DFT results

r²SCAN run on Cs3TlCr2Br9 [P-3m1, trigonal] finished: Weiss temperature θW = 275 K
r²SCAN run on Cr5As [C2/m, monoclinic] finished: electronic density of states at the Fermi level N(EF) = 0.32 per eV per atom
r²SCAN run on Y6Ga2O [P21/c] finished: elastic tensor component C46 = -0.6 GPa
r²SCAN run on LaCo2B2N [I4/mmm, tetragonal] finished: B0 = 205 GPa
r2SCAN+rVV10 run on MgHgSe2 [Pna21] finished: shear modulus G = 14.2 GPa, elastic modulus = 39.0 GPa, Poisson ratio = 0.37, density = 5.79 g/cm3, bulk modulus −V(∂P/∂V) = 51.3 GPa, elastic anisotropy index Aᵁ = 0.26
r²SCAN run on RhPdZnGa [P4mm] finished: average volume per atom = 14 Å³ per atom
r²SCAN run on Pt12CuSn3 [P4/mmm] finished: average Bader charge of Pt = -0.35 e, average Bader charge of Cu = 0.48 e, average Bader charge of Sn = 1.25 e
HSE run on C10H15N3O8 [P1] finished: computed lowest direct bandgap = 5.76 eV, computed SOC-corrected band gap = 5.76 eV
r²SCAN run on NbS [Pnma, orthorhombic] finished: colour parameter L* = 76, a* = 2, colour coordinate b* = -2, C* value in CIELAB color space = 3
r2SCAN+U run on CaNi2O4 [P-1, triclinic] finished: formation enthalpy = -1.6 eV per atom
r2SCAN+rVV10 run on AsP3 [Cm, monoclinic] finished: NN P–P separation = 2.24 angstrom, shortest As–P bond length = 2.36 angstrom
r²SCAN run on Y2ScInN [P4/mmm] finished: Bader volume averaged over Y sites = 16.6 Å^3, Bader volume averaged over Sc sites = 13.2 Å^3, Bader volume averaged over In sites = 41.6 Å^3, Bader volume averaged over N sites = 15.8 Å^3
r²SCAN run on NaBi3O2(PO4)2 [P1] finished: formation enthalpy = -2.0 eV per atom
r²SCAN run on Ta5Ga2Ge [I4/mcm, tetragonal] finished: Ta 5d contribution to N(EF) in states per eV per Ta atom = 0.53, Ga 4s contribution to N(EF) in states per eV per Ga atom = 0.014, Ga 4p contribution to N(EF) in states per eV per Ga atom = 0.14, Ge 4s contribution to N(EF) in states per eV per Ge atom = 0.014, Ge 4p contribution to N(EF) in states per eV per Ge atom = 0.080
r2SCAN+rVV10 run on La2YAs2 [P4/mbm] finished: La atomic magnetic moment μ(La) = 0.07 Bohr magnetons, Y atomic magnetic moment μ(Y) = 0.11 Bohr magnetons
r2SCAN+rVV10 run on CsFeScTe3 [P21/m, monoclinic] finished: average Bader charge of Cs = 0.78 e, average Bader charge of Fe = 0.63 e, average Bader charge of Sc = 1.70 e, average Bader charge of Te = -1.03 e
r2SCAN+rVV10 run on SrAs2Se4 [P1, triclinic] finished: electron effective mass at 4° from the a axis = 0.15 m₀, conduction-band effective mass at 3° from the normal to the (001) plane = 0.79 m₀, electron effective mass at 16° from the normal to the ac plane = 1.1 m₀
r²SCAN run on CaPd4As3 [P4/mmm, tetragonal] finished: avg. Im ε_inter for λ from 800 to 2500 nm = 23
r²SCAN run on KMn5Se8 [C2/m, monoclinic] finished: average volume per atom = 22 Å³ per atom
r²SCAN run on Ir2AgZn3 [Cmmm, orthorhombic], 193Ir Mössbauer spectroscopy finished: chemical isomer shift of Ir relative to iridium metal = -1.35 mm/s
r²SCAN run on CaCm2S4 [I-42d, tetragonal] finished: largest sphere-integrated spin magnetic moment = 6.71 Bohr magnetons, mean spin splitting ⟨ΔEs⟩ of the filled bands (topmost 1 eV) = 0.052 eV, avg. spin splitting (CBM to CBM + 1 eV) = 0.012 eV, relative energy of the lowest-lying non-altermagnetic spin structure (lowest altermagnet taken as zero) = 2.9 meV per magnetic atom
r2SCAN+rVV10 run on C11H16BrN [P21, monoclinic] finished: electron occupation of the 2p subshell per carbon atom = 2.9, mean energy of the filled carbon 2p states measured from the valence band edge = -4.66 eV, electron occupation of the 1s subshell per hydrogen atom = 0.7, mean energy of the filled hydrogen 1s states measured from the valence band edge = -5.49 eV, electron occupation of the 2p subshell per nitrogen atom = 3.3, mean energy of the filled nitrogen 2p states measured from the valence band edge = -6.79 eV
r2SCAN+rVV10 run on Ac2NCl3 [Ibam, orthorhombic] finished: formation enthalpy = -2.6 eV per atom
r²SCAN run on Sc2Fe2Ge2C [C2/m, monoclinic] finished: slope of ln(magnetic moment) vs. ln(volume) = 1.17, bulk modulus −V(∂P/∂V) = 121 GPa